When t-PbTiO3 with V_Pb at the 180° DW on (110) (epitaxially strained to SrTiO3 (a and b fixed), charge state q = -2, defect at fractional coordinates (0, 0, 0) of the non-polar parent cell, one defect per 91 Å² of wall) is calculated with r²SCAN on r²SCAN+rVV10 geometries (remark: not checked against measurements; uncorrected for its images' field, which can attract the wall), the barrier for the wall to step through the defect (easier direction) is 0.269 eV, the barrier for the wall to step through the defect (harder direction) is 0.269 eV, the highest overall climb for the wall to pass the defect (easier direction) is 0.462 eV and the highest overall climb for the wall to pass the defect (harder direction) is 0.463 eV. When an N vacancy near the interface of Si2N2O on Si(001) (0.7 Å into the amorphous Si2N2O from interface 2, at a site bonded to 3 Si) is calculated with HSE06 (remark: one site in one model; the defect moves or rebonds away from this site), the net spin moment (charge state 0) is 1 μB, the shortest distance across the vacancy, Si-Si (charge state 0) is 2.99 Å and the largest Hirshfeld spin of one atom, on Si (charge state 0) is 0.42 μB. We ran r²SCAN+rVV10 on the reaction Ca* + TiCl4(g) → [1 Ti in Ca's place, with 2 Cl adsorbed]* + CaCl2(g) at a top Ca atom (originally bonded to 5 O) on bare CaO(100) surface (surface unit cell of 1.37 nm²) (remark: not checked against measurements) and found that its reaction energy of the conversion is -2.17 eV. When a 3-layer stack of BN in Ab Bc Cb stacking (stacking listed bottom to top, anions in uppercase) is calculated with rev-vdW-DF2 (remark: not checked against measurements), the spacing between the facing atomic planes of layers 1 and 2 (from the bottom) is 3.274 Å and the spacing between the facing atomic planes of layers 2 and 3 (from the bottom) is 3.289 Å. We ran ωB97M-V//ωB97X-D3(BJ) on the gas-phase silylation SiHCl3 + SiHCl3 → SiHCl2SiCl3 + HCl (remark: not checked against measurements) and found that its reaction enthalpy at 298 K is 102.9 kJ/mol, its Gibbs energy of reaction at 100 °C and 1 bar is 107.0 kJ/mol, its Gibbs energy of reaction at 200 °C and 1 bar is 109.0 kJ/mol, its Gibbs energy of reaction at 300 °C and 1 bar is 111.1 kJ/mol and its Gibbs energy of reaction at 400 °C and 1 bar is 113.2 kJ/mol. When an isolated pair of neutral He and Cl atoms (lowest electronic state found, the interaction energy over the bare nuclei's repulsion) is calculated with scalar-relativistic r²SCAN (remark: not checked against measurements), the screening function (0.05 Å apart) is 0.716, the screening function (0.07 Å apart) is 0.642, the screening function (0.1 Å apart) is 0.548, the screening function (0.125 Å apart) is 0.483, the screening function (0.15 Å apart) is 0.430 and the screening function (0.2 Å apart) is 0.351. When the gas-phase dissociative ionization e⁻ + tBuBr → tBu + Br⁺ + 2 e⁻ (parent molecule: tert-butyl bromide) is calculated with PBE0-D3(BJ)//ωB97X-D3(BJ), the thermochemical threshold energy at 0 K is 14.59 eV. When the aqueous conversion of [Fe(C7H3NO4)(H2O)3]⁺ (distorted octahedral, sextet, ligand bound by 2 carboxyl O and 1 ring N) to [Fe(C7H3NO4)(H2O)4]⁺ (pentagonal bipyramidal, sextet, ligand bound by 2 carboxyl O and 1 ring N) (balanced by liquid water; ligand, in any protonation state: dipicolinate) is calculated with PBE0-D3(BJ)/SMD//B3LYP-D4 with no outer waters (remark: not checked against measurements), the standard Gibbs energy change at 25 °C is 15.6 kJ/mol. When Al solute atom at the Σ9 (114) symmetric tilt grain boundary about the [1-10] axis in body-centred cubic Mo (one solute per 0.84 nm² of boundary area) is calculated with r²SCAN (remark: this method missed its lab check), the segregation energy from a substitutional site in bulk Mo (negative if bound) (most stable site) is -0.46 eV. When an extra O atom in amorphous Ti35Si22N43 (in one cell, at the most stable site, with nearby atoms Ti 1.94, Ti 1.98, Ti 2.05, Ti 2.39 Å away, without zero-point energy) is calculated with PBEsol on rescaled r²SCAN geometries (remark: not checked against measurements; a learned potential made the glass), the solution energy at the most stable site (per atom, from triplet O2 gas) is -3.78 eV. When perovskite SrTiO3:Ba (1 Ba_Sr per 4 f.u.) (stress-free, space group Pmm2, pseudocubic axes a ≤ b ≤ c) is calculated with LDA (remark: not checked against measurements; a lower form of the perovskite cell exists; the cell is polar, so this may be a frozen ferroelectric's response; its symmetry isn't settled; omits the quantum motion that keeps real SrTiO3 non-polar; includes local shifts around the defects), the ionic polarization from formal charges is 9.1 μC/cm². When the (1 3 0) face of ScSi (scandium monosilicide) (#63) (outer planes as cut: Sc/Si/Si/Sc at depths of 0.0/0.4/1.7/2.1 Å, axes: 4.0 × 9.9 × 3.7 Å) is calculated with rev-vdW-DF2 (remark: not checked against measurements), the work function is 3.45 eV.